Be3MgS3Se [R3m]; DFT-PBEsol; calculated minimum direct band gap: 2.272 eV